Simulation summary

With LDA, we obtain for the (001) surface of β-Li2SO4 (space group P21/c) (7.9 Å film) a CBM depth below vacuum of 1.43 eV. Calculations on a neutral arsenic antisite on the aluminum site (As_Al) in B3 AlAs (simulation box of 54 atoms) with PBE+D3 yield a calculated widest gap in the density of states around EF of 0.359 eV and a calculated energy of the lowest unoccupied state relative to the highest occupied state of 0.359 eV. When undoped AlAs (F-43m) is measured, the band gap is 2.2 eV (0 K). With PBEsol, we obtain for orthorhombic In₃PAsSb(010) (space group Imm2) (8.7 Å thick film) a mean nearest-neighbour distance of 2.616 Å, a slab thickness d between the centres of the outermost atoms of 7.268 Å and a shortest nearest-neighbor distance of 2.513 Å. With r2SCAN, we obtain for the (100) surface of WTiO4 (space group Pmn21) (7.1 Å film) an E_surf of 1.60 J m⁻². Calculations on a neutral Te vacancy (site 2 of 3) in Mo2SeTe3 (space group P3m1) (24-atom cell) with vdW-DF yield a total magnetization of the cell of 0.065 Bohr magnetons and a highest spin moment of any atom of 0.023 Bohr magnetons. Calculations on monoclinic In₄AlGa₃S₄Se₄ (space group Pm) with PBE+rVV10L (remark: doubtful: it includes the strain energy of another functional's geometry) yield a formation enthalpy of -0.57 eV per atom. Calculations on orthorhombic Hf₄Sn₂SiGeO₁₆ (space group Pmmm) with PBEsol (remark: doubtful: it includes the strain energy of another functional's geometry) yield a formation energy referenced to the Immm phases of Hf₂SnSiO₈ and Hf₂SnGeO₈ of 2.657 meV/atom. With PBE+D3(BJ), we obtain for cubic Mg₂Si(110) (space group Fm3̄m) (4.5 Å thick film) (remark: doubtful: it includes the strain energy of another functional's geometry) an E_surf of 1.00 J m⁻². Calculations on a sulfur-on-boron substitution (S_B) in AlB2-type YB₂ (1-in-16 replacement) with PW91 (remark: doubtful: it includes the strain energy of another functional's geometry) yield a ΔE_sub of -0.71 eV. With PBEsol, we obtain for monoclinic In₄Ga₂P₃As₃ (space group Cm) a volume per atom of 24.9 Å³ per atom. Calculations on a sheet of SrH4O3 (space group Pmc21) (2 layers) with revPBE+D3(BJ) (remark: doubtful) yield a hole effective mass (harmonic mean over directions) of 3.713 mₑ. Calculations on the (001) surface of MnAl12 (space group Im-3) (3.7 Å film) with MACE-MPA-0 (machine-learned potential) yield an E_surf of 1.11 J m⁻². Calculations on tetragonal ordered ZnSe₀.₅S₀.₅ (space group P4̄m2) with rev-vdW-DF2 yield a volume per atom of 21.7 Å³ per atom. With PBE, we obtain for tetragonal ordered Hf₀.₅Ti₀.₅N (space group P4/mmm) an electronic DOS in a window of about ±0.2 eV centered on the Fermi energy of 0.407 states/eV per atom and a mean Fermi velocity ⟨vF⟩ of 7.360 10⁵ m/s. Calculations on tetragonal Li₂MgZrO₄ (space group I4̄m2) with MACE-MPA-0 (machine-learned potential) yield a volume per atom of 10.3 Å³ per atom. With r2SCAN, we obtain for monoclinic Hf₂Sn₆PS₁₅ (space group Cm) (closely spaced impurity pair) a pair binding energy (negative = bound) of -0.169 eV.